Within r²SCAN on HSE06 geometries, Re substituting for Al in wurtzite aluminium nitride (charge -1, spin 5/2, about C3v symmetry, nucleus: N with 3 Al at 1.85 Å and 1 Re at 2.09 Å, 2.09 Å from the atom with the most spin) is found to have a ¹⁴N nuclear quadrupole coupling constant of 0.93 MHz and a local spin population from Voronoi analysis of 0.203 electrons.
Be substituting for B complexed with a B-on-N antisite defect in h-boron nitride (at the measured lattice, charge 0, spin 1/2, about Cs symmetry, nucleus: N with 3 B at 1.49 Å and 1 Be at 1.92 Å, 3.6 Å from the atom with the most spin) was studied in r²SCAN on HSE06 geometries, where its ¹⁴N nuclear quadrupole coupling constant equals 0.16 MHz and its local spin population from Voronoi analysis equals 0.009 electrons.